Calculated properties

Q: What does mBEEF give for tellurium(IV) oxide (TeO2) (#15) (shear strain of +3% between the [100] and [010] directions)?
A: The mean electron effective mass is 0.50 m_e.